| crystal | case | theory | remark | result |
|---|---|---|---|---|
| gaseous SiH3SiH | name: silylsilylene | r2SCAN-D4//ωB97X-D3(BJ) | not checked against measurements | E(neutral) − E(anion) with both at the neutral equilibrium geometry 1.75 eV; adiabatic electron affinity EA_ad 1.90 eV; vertical detachment energy (VDE) of the anion 1.97 eV |
| gaseous CFBr | name: bromofluoromethylene | CCSD(T)//ωB97X-D3(BJ) | not checked against measurements | E(neutral) − E(anion) with both at the neutral equilibrium geometry 0.76 eV; adiabatic electron affinity EA_ad 1.27 eV; vertical detachment energy (VDE) of the anion 1.79 eV |
| gaseous CClBr3 | name: tribromochloromethane | r2SCAN-D4//ωB97X-D3(BJ) | not checked against measurements | E(neutral) − E(anion) with both at the neutral equilibrium geometry 0.87 eV; adiabatic electron affinity EA_ad 1.80 eV; vertical detachment energy (VDE) of the anion 2.85 eV |
| gaseous TiBr4 | name: titanium tetrabromide | ωB97M-V//ωB97X-D3(BJ) | not checked against measurements; unsure, as CCSD(T) disagrees | E(neutral) − E(anion) with both at the neutral equilibrium geometry 2.77 eV; adiabatic electron affinity EA_ad 3.28 eV; vertical detachment energy (VDE) of the anion 3.65 eV |
| gaseous Al(CF3) | name: (trifluoromethyl)aluminium | CCSD(T)//ωB97X-D3(BJ) | not checked against measurements | E(neutral) − E(anion) with both at the neutral equilibrium geometry 0.59 eV; adiabatic electron affinity EA_ad 0.68 eV; vertical detachment energy (VDE) of the anion 0.73 eV |
| gaseous GaI2 | name: gallium diiodide | PBE0-D3(BJ)//ωB97X-D3(BJ) | not checked against measurements; probably a little low, as the bonds to iodine come out too short | E(neutral) − E(anion) with both at the neutral equilibrium geometry 2.37 eV; vertical detachment energy (VDE) of the anion 3.36 eV |
| gaseous FeCl(CO)3 | name: tricarbonylchloroiron | ωB97M-V//ωB97X-D3(BJ) | not checked against measurements; a ground state's spin is unsure; spin-contaminated | E(neutral) − E(anion) with both at the neutral equilibrium geometry 1.25 eV |
| gaseous SnBr2I | name: dibromoiodotin | CCSD(T)//ωB97X-D3(BJ) | not checked against measurements; probably a little low, as the bonds to iodine come out too short | E(neutral) − E(anion) with both at the neutral equilibrium geometry 3.28 eV; vertical detachment energy (VDE) of the anion 4.29 eV |
| gaseous CFI | name: fluoroiodomethylene | B2GP-PLYP-D3(BJ)//ωB97X-D3(BJ) | not checked against measurements | E(neutral) − E(anion) with both at the neutral equilibrium geometry 1.15 eV; adiabatic electron affinity EA_ad 1.63 eV; vertical detachment energy (VDE) of the anion 2.10 eV |
| gaseous OsI4 | name: osmium tetraiodide | B2GP-PLYP-D3(BJ)//ωB97X-D3(BJ) | not checked against measurements; spin-contaminated; probably a little low, as the bonds to iodine come out too short | E(neutral) − E(anion) with both at the neutral equilibrium geometry 2.39 eV |
| gaseous ZrI3 | name: zirconium triiodide | PBE0-D3(BJ)//ωB97X-D3(BJ) | not checked against measurements; probably a little low, as the bonds to iodine come out too short | E(neutral) − E(anion) with both at the neutral equilibrium geometry 1.50 eV |
| gaseous Co(PF3)2 | name: bis(trifluorophosphine)cobalt | ωB97M-V//ωB97X-D3(BJ) | not checked against measurements; the double hybrid and the other functionals disagree; spin-contaminated | E(neutral) − E(anion) with both at the neutral equilibrium geometry 0.69 eV |